| Compound | Space group | Case | Theory | Remark | Trace of the relaxation volume tensor [Å3] | Slope of the defect formation energy versus biaxial strain in the (001) plane (tensile positive) [meV/%] | Slope of defect formation energy vs. axial tensile strain, uniaxial stress in the [100] direction [meV/%] |
|---|---|---|---|---|---|---|---|
| hcp elemental ruthenium | No. 194 | P_Ru | RPBE | the same calculation in PBEsol missed its lab check | -1.5 | 41 | 15 |